Calculated properties

r2SCAN gives cubic Pd₃In₇ in Im3̄m a resistivity temperature coefficient α at 300 K of 0.34 % per K, an electrical resistivity at 77 K of 2.7 μΩ-cm, a resistivity of a 8 nm nanowire along the most favorable of the three axes at 300 K of 43 μΩ-cm, a current-weighted electron mean free path at 300 K of 17 nm, a Drude relaxation time at 300 K of 16 fs and an electronic part of the thermal conductivity at 300 K derived from the electrical resistivity via the W–F law of 58 W/mK.